DFT results

Crystal  Symmetry  System  Functional  Remark  Result
Si(100)-(2×1), with one OH and one H on each dimer, and every OH on the same side of the row  -  surface Si atom (bonded to O and 2 Si, and to C of the adsorbate; 1.4 Å below the adsorbate-free surface's top heavy atom) beside reacted C2H4 (inserted into a surface Si-Si bond), coverage 0.85 per nm²  r2SCAN on r2SCAN+rVV10 geometries  other products may be lower  ground-state Bader charge of Si 1.54 e; Bader charge on Si in the core-hole state, including the charge of the hole 0.43 e
α-quartz silica  P3_221  F_i–S_O, charge -1, atom: Si with 3 O at 1.63 to 1.65 Å, 1 F at 1.68 Å and 1 S at 2.30 Å, 1.7 Å from the defect  r2SCAN  -  ground-state Bader charge of Si 3.19 e; Si Bader charge variation ΔQ with respect to the perfect lattice -0.04 e